At the DFT-PBEsol level, Ti3W in R-3m shows an energy of formation of 0.03 eV per atom.
According to PET-OMat-S (machine-learned potential), AsBiMnSr in I4/mmm has an energy of formation of -0.48 eV per atom.
According to SCAN, Br2InP2V in P-6m2 (remark: doubtful: it includes the strain energy of another functional's geometry) has an energy of formation of -0.42 eV per atom.
According to vdW-DF2, Al2GaIn2P5 in R3m (remark: doubtful: it includes the strain energy of another functional's geometry) has an energy of formation of -0.46 eV per atom.
At the DFT-PBEsol level, Zn2SSe in Cm shows an energy of formation of -0.73 eV per atom.
According to DFT (LDA), Pb4S2SnTe3 in C2/m (remark: doubtful: it includes the strain energy of another functional's geometry) has an energy of formation of -0.39 eV per atom.
At the DFT-r2SCAN level, Cu5In3O4 in C2/m (remark: doubtful: it includes the strain energy of another functional's geometry) shows an energy of formation of -0.53 eV per atom.
According to SevenNet-l3i5 (machine-learned potential), Mn2Ir4HgGe in R-3m has an energy of formation of 0.01 eV per atom.
At the DFT-PBEsol level, HfMoO5 in Pm shows an energy of formation of -2.59 eV per atom.
At the WC level, Cd3PbSe2Te2 in Pm (remark: doubtful: it includes the strain energy of another functional's geometry) shows an energy of formation of -0.36 eV per atom.
According to PET-OMat-S (machine-learned potential), Mg6SSe4Te in P3m1 has an energy of formation of -1.20 eV per atom.
At the DFT-PBEsol level, BaO2Sn in R3m (remark: doubtful: it includes the strain energy of another functional's geometry) shows an energy of formation of -1.84 eV per atom.
According to PET-MAD-S 1.6 (machine-learned potential), C9Si6Sn in P3m1 has an energy of formation of 0.47 eV per atom.
At the DFT (LDA) level, N4Nb3Ta in R-3m shows an energy of formation of -1.62 eV per atom.
At the MACE-MPA-0 (machine-learned potential) level, Ag3Au2Na3Se4 in Cm shows an energy of formation of -0.41 eV per atom.
At the r2SCAN+rVV10 level, HfSSe in P3m1 shows an energy of formation of -1.72 eV per atom.
At the rev-vdW-DF2 level, AsB2N in Pmm2 shows an energy of formation of 0.06 eV per atom.
At the DFT-PBE level, Ba2CaCl6 in I4/mmm shows an energy of formation of -2.43 eV per atom.
According to PET-OMAD-S (machine-learned potential), AlNNb in P4/nmm has an energy of formation of -0.70 eV per atom.
According to AM05, CoMnNi2 in Pmm2 (remark: doubtful: it includes the strain energy of another functional's geometry) has an energy of formation of 0.00 eV per atom.
According to optB86b-vdW, Co4Fe3Ni5 in Pmmm (remark: doubtful: it includes the strain energy of another functional's geometry) has an energy of formation of -0.04 eV per atom.
According to TPSS, Tl3AsO3 in R3m has an energy of formation of -0.83 eV per atom.
At the DFT (LDA) level, IrCu6Al in R-3m shows an energy of formation of 0.01 eV per atom.
At the revTPSS level, PbSb2Te4 in I-4m2 (remark: doubtful: it includes the strain energy of another functional's geometry) shows an energy of formation of -0.08 eV per atom.
At the DFT-r2SCAN level, Ti2PdNiSi2 in P21/m shows an energy of formation of -0.87 eV per atom.
At the r2SCAN+D3(BJ) level, MoS8Ta2W in Cm shows an energy of formation of -1.15 eV per atom.
According to DFT-r2SCAN, AgNaO in I4/mmm has an energy of formation of -0.94 eV per atom.
According to DFT-r2SCAN, CdO10Si4Zn in Amm2 has an energy of formation of -2.42 eV per atom.
According to DFT-PBEsol, In2GaP3 in I-4m2 has an energy of formation of -0.25 eV per atom.
According to PBE+D3(BJ), CuGaSSe in P3m1 has an energy of formation of -0.21 eV per atom.
According to DFT-PBEsol, Ca3O4V in Pm-3m has an energy of formation of -2.62 eV per atom.
At the DFT-r2SCAN level, GePtSiZr in Pm (remark: doubtful: it includes the strain energy of another functional's geometry) shows an energy of formation of -0.54 eV per atom.